[r²SCAN] monoclinic Ba1 Ge1 Mg3 N4 in Cm: calculated hydrostatic deformation potential of the lowest direct gap (dE/d ln V) = -4.52 eV, inverse volume compressibility = 113 GPa
[r²SCAN] monoclinic Mg2 O8 Sn1 Ta2 in C2/c: calculated hydrostatic deformation potential of the lowest direct gap (dE/d ln V) = 5.57 eV, inverse volume compressibility = 119 GPa
[r²SCAN] orthorhombic H5 Os1 Y1 in Cmcm: calculated hydrostatic deformation potential of the lowest direct gap (dE/d ln V) = -0.33 eV, inverse volume compressibility = 91.6 GPa
[r2SCAN+rVV10] orthorhombic Ba3 O1 Sb2 in Pbam: calculated hydrostatic deformation potential of the lowest direct gap (dE/d ln V) = -1.35 eV, inverse volume compressibility = 35.1 GPa
[r²SCAN] beta-Ca(BH₄)₂ in P4₂/m: calculated hydrostatic deformation potential of the lowest direct gap (dE/d ln V) = -0.07 eV, inverse volume compressibility = 19.1 GPa
[r²SCAN] triclinic Ag2 O7 Se2 in P-1: calculated hydrostatic deformation potential of the lowest direct gap (dE/d ln V) = 0.75 eV, inverse volume compressibility = 32.0 GPa
[r²SCAN] monoclinic Ca1 Ga2 O6 Si1 in C2/c: calculated hydrostatic deformation potential of the lowest direct gap (dE/d ln V) = -1.40 eV, inverse volume compressibility = 66.4 GPa
[r²SCAN] monoclinic Mn1 S3 Zn2 in Cc: calculated hydrostatic deformation potential of the lowest direct gap (dE/d ln V) = -3.70 eV, d(log moment)/d(log volume) = 0.14, inverse volume compressibility = 72.1 GPa
[r²SCAN] SrAgP3O9 in P-1: calculated hydrostatic deformation potential of the lowest direct gap (dE/d ln V) = -0.19 eV, inverse volume compressibility = 54.6 GPa
[r²SCAN] orthorhombic Cr1 S4 Sc1 Zn1 in Imma: calculated hydrostatic deformation potential of the lowest direct gap (dE/d ln V) = 2.04 eV, d(log moment)/d(log volume) = 0.34, inverse volume compressibility = 86.7 GPa
[r²SCAN] tetragonal Ag1 Ba2 O6 Sb1 in I4/m: calculated hydrostatic deformation potential of the lowest direct gap (dE/d ln V) = -1.09 eV, inverse volume compressibility = 108 GPa
[r2SCAN+rVV10] triclinic C₁₃H₉CdN₅S₅ in P-1: calculated hydrostatic deformation potential of the lowest direct gap (dE/d ln V) = -0.49 eV, inverse volume compressibility = 9.8 GPa
[r2SCAN+rVV10] trigonal Bi2 Ca2 Sr1 in P-3m1: calculated hydrostatic deformation potential of the lowest direct gap (dE/d ln V) = -2.33 eV, inverse volume compressibility = 30.3 GPa
[r²SCAN] Li6TeO6 in R-3: calculated hydrostatic deformation potential of the lowest direct gap (dE/d ln V) = -7.31 eV, inverse volume compressibility = 50.7 GPa
[r2SCAN+rVV10] monoclinic Bi1 La1 Se3 in P2₁/m: calculated hydrostatic deformation potential of the lowest direct gap (dE/d ln V) = -1.18 eV, inverse volume compressibility = 54.1 GPa
[r²SCAN] rhombohedral Ca1 S3 Sn1 in R-3: calculated hydrostatic deformation potential of the lowest direct gap (dE/d ln V) = -1.53 eV, inverse volume compressibility = 62.5 GPa